First-principles data

| Compound | Case | Functional | Remark | log10(k/s⁻¹) from the adsorbed state at 250 °C |
|---|---|---|---|---|
| amorphous HfO2 with 6.7 OH per nm² | reaction HfCl4 → HfCl3* + Cl* at a full inhibitor layer of pinacolborane (bound by HBpin + H* → BC6H12O2* + H2; 3.3 per nm²), 1.19 nm² cell, gas at 10 Pa | transition-state theory on rev-vdW-DF2//r2SCAN+rVV10 | not checked against measurements; from a constrained structure, not a true saddle; one patch of a glass that a learned potential made; the top may be a constrained point on the way into the layer; with estimated vibrations | -21.1 |
| clean (110) surface of tungsten | reaction Hf(NMe2)4 → C8H23HfN4* + H* (by C-H scission; Hf(NMe2)4 = tetrakis(dimethylamido)hafnium) at a full inhibitor layer of imidazole (bound by imidazole → C3H3N2* + ½ H2; 6.1 per nm²), cell footprint 1.48 nm², gas pressure set to 10 Pa | transition-state theory on rev-vdW-DF2//r2SCAN+rVV10 | not checked against measurements; from a constrained structure, not a true saddle; the inhibitors move aside, over an unknown barrier; with estimated vibrations | -21.4 |
| bare Mo(110) | reaction Mo(PhEt)2 → Mo(PhEt)* + PhEt* (Mo(PhEt)2 = bis(ethylbenzene)molybdenum) at a full inhibitor layer of acetylacetone (enol) (bound by Hacac → C5H7O2* + ½ H2; 3.3 per nm²), less one molecule per cell,, 1.54 nm² cell, gas at 10 Pa | transition-state theory on r2SCAN+rVV10 | not checked against measurements; from a constrained structure, not a true saddle; the top may be a constrained point on the way into the layer; with estimated vibrations | -13.5 |
| methyl-functionalized amorphous SiO2 (model of SiOCH) with 2.8 Si-CH3/nm² and 1.4 OH/nm² | reaction O-H* + Si(OH)(OtBu)3 → O-Si(OH)(OtBu)2* + tBuOH (Si(OH)(OtBu)3 = tris(tert-butoxy)(hydroxy)silane) at a full inhibitor layer of (dimethylamino)trimethylsilane (bound by SiMe3(NMe2) + H* → SiC3H9* + C2H7N; 0.7 per nm²), cell footprint 1.45 nm², gas pressure set to 10 Pa | transition-state theory on rev-vdW-DF2//r2SCAN+rVV10 | not checked against measurements; one patch of a glass that a learned potential made; the slab may have a lower form; with estimated vibrations | -7.6 |